Calculated properties

HSE06 run on 3C-SiC in F-43m, S on C's site, charge +1, 1 unpaired electron finished: distance from S to Si (the 4 nearest Si) = 2.19 Å, stretching force constant between S and Si (the 4 nearest Si) = 7.8 eV/Å²